Compound; Symmetry; Functional; Result
SrFe2O4; P21/m; r2SCAN+U; "3d orbital population per Fe atom (occupied states) 5.7; mean energy of the filled iron 3d states measured from the valence band edge -5.78 eV; 2p orbital population per O atom (occupied states) 5.2; mean energy of the filled oxygen 2p states measured from the valence band edge -2.68 eV"
Cu1 Ga2 O10 Se3; Pmna; r2SCAN+U; "3d orbital population per Cu atom (occupied states) 9.2; mean energy of the filled copper 3d states measured from the valence band edge -3.33 eV; 4s orbital population per Ga atom (occupied states) 0.5; mean energy of the filled gallium 4s states measured from the valence band edge -6.35 eV; 4p orbital population per Ga atom (occupied states) 0.8; mean energy of the filled gallium 4p states measured from the valence band edge -4.35 eV"